When the Hf(Al)–Hf(Al) pair in θ-Al₂O₃ (charge +1, spin 1/2, on the Al site with 6 O at a mean 1.93 Å and the Al site with 6 O at a mean 1.93 Å, about Cs symmetry, nucleus: Al with 4 O at 1.74 to 1.78 Å, 3.28 Å from the atom with the most spin, mean of 2 alike) is calculated with DD-PBE0 on HSE06 geometries (remark: the isotropic part lacks core polarization), the isotropic hyperfine parameter a for ²⁷Al is 6.91 MHz and the axial part b of the aluminum-27 hyperfine interaction (A∥ = A_iso + 2b) is 0.69 MHz.